Computed values

HSE06 predicts that substitutional Al on the Ga site in GaP (charge state q = 0) has an Al-P bond length (4 nearest P atoms) of 2.36 Å and a force constant k of the Al–P stretch (4 nearest P atoms) of 6.8 eV/Å².

LDA gives wurtzite Al0.67Sc0.33N with 4.17% Be on the cation sublattice and 4.17% O on the anion sublattice (no applied stress, one quasirandom Al30Sc16Be2N46O2 supercell, lowest-energy route found for polarity inversion of 48 f.u., path unconstrained) (remark: not checked against measurements) a switching barrier E_b of 55.2 meV per formula unit.

binary-encounter-Bethe (BEB) theory on Hartree-Fock orbitals with an ωB97M-V threshold gives gaseous TaF2(OH) (name: difluoro(hydroxo)tantalum) (remark: not checked against measurements; Hartree-Fock's electronic state may differ from DFT's) a σ_ion (total, electron impact, 8 eV) of 0.0832 Å², a σ_ion (total, electron impact, 10 eV) of 0.626 Å², a σ_ion (total, electron impact, 12 eV) of 1.11 Å², a σ_ion (total, electron impact, 15 eV) of 1.67 Å², a σ_ion (total, electron impact, 20 eV) of 2.81 Å² and a σ_ion (total, electron impact, 30 eV) of 5.06 Å².

B2GP-PLYP-D3(BJ)//ωB97X-D3(BJ) gives the gas-phase dissociative electron attachment e⁻ + WMe3 → WMe2 + CH3⁻ (remark: not checked against measurements) a thermodynamic threshold energy at 0 K of 3.05 eV.